First-principles data

Within GAM, Ca5Pd4Ag in P4/mmm is found to have a DOS within ~0.2 eV of EF of 0.389 states/eV per atom.
Within HISS, a Ni5Pd(11-20) slab in P-6m2 (5.1 Å film) is found to have a vacuum work function of 4.36 eV.